First-principles data

Formula	System	Functional	Remark	Calculated mean energy of the minority-spin Bi p level in the gap above the valence band edge [eV]	Calculated minimum energy of the minority-spin Bi p impurity band in the band gap, measured from the valence-band edge [eV]	Calculated upper edge of the minority-spin Bi p in-gap level relative to the VBM [eV]	Filling fraction of the minority-spin Bi p state in the bandgap [%]	Bi weight of the minority-spin Bi p gap level [%]
bismuth-doped 4H-SiC (P6_3mc) with [Bi_C] = 3.8×10²⁰ cm⁻³ (0.781% of that sublattice)	dopants: neutral and periodic, site: hexagonal, neighbors: 4 Si, lattice: undoped r2SCAN, site symmetry: 3m, SOC: off	r2SCAN	not checked against measurements; another form is close in energy, and other methods may prefer it; its carriers are neither clearly free nor bound	0.34	0.11	0.59	100	27